{"compound": "ordered Ba0.5Ca0.5CuGa", "space_group": "P-3m1", "method": "vdW-DF3-opt1", "mean atomic volume [Å^3/atom]": 22.2}
{"compound": "cubic Cu3N", "system": "+0.8% biaxial strain in the (110) plane", "measured": "unstrained Cu3N (anti-ReO3, Pm-3m): optical gap = 1.92 eV (UV-vis absorption)", "method": "hybrid DFT (HSE06)", "computed band gap [eV]": 0.95}
{"compound": "ordered In0.4Al0.6As", "space_group": "I-4m2", "system": "at 2 GPa", "method": "r2SCANh", "mean atomic volume [Å^3/atom]": 24.1}
{"compound": "Li2LaLuTe4", "space_group": "P2/m", "method": "AM05", "mean atomic volume [Å^3/atom]": 28.7}
{"compound": "MoWSe2Te2", "space_group": "P-6m2", "method": "SOGGA", "remark": "doubtful: it includes the strain energy of another functional's geometry", "formation enthalpy [eV per atom]": -0.37}
{"compound": "Cd3Zr", "space_group": "P4/mmm", "method": "DFT-LDA", "electronic density of states near the Fermi level (within about 0.2 eV) [states/eV per atom]": 0.439, "Fermi-surface average of v_F [10⁵ m/s]": 6.609}
{"compound": "Ti2LiSb3", "space_group": "P-4m2", "method": "DFT (PBEsol)", "electrical resistivity at 300 K [uOhm cm]": 78.3}
{"compound": "Nb2Pt", "space_group": "I4/mcm", "system": "+0.8% biaxial strain in the (001) plane", "method": "PET-MAD-S 1.6 (machine-learned potential)", "mean atomic volume [Å^3/atom]": 17.9}
{"compound": "CdRhNiSn", "space_group": "F-43m", "method": "hybrid DFT (HSE06)", "lowest Γ-point phonon frequency excluding acoustic modes (imaginary reported as negative) [cm^-1]": 112.0}
{"compound": "B6Si", "space_group": "R-3m", "method": "DFT (r2SCAN)", "electronic density of states near the Fermi level (within about 0.4 eV) [states/eV per atom]": 0.098, "Γ-point frequency of the computational cell's topmost phonon branch [cm^-1]": 984.6}
{"compound": "Mg2HfO4", "space_group": "Fd-3m", "system": "at 8 GPa", "method": "DFT (PBEsol)", "lowest Γ-point phonon frequency excluding acoustic modes (imaginary reported as negative) [cm^-1]": 127.4, "average κ_L at 300 K [W m-1 K-1]": 21.05, "orientation-averaged phonon thermal conductivity at 300 K for isotopically pure material [W m-1 K-1]": 21.45}
{"compound": "BSe", "space_group": "P-3m1", "method": "r2SCAN+rVV10", "ΔE relative to R-3m [meV atom⁻¹]": 3.12}